Computed values

Ge3STe2 [Cm] was studied in hybrid DFT (HSE06), where its calculated lowest direct band-gap energy E_dir equals 1.040 eV.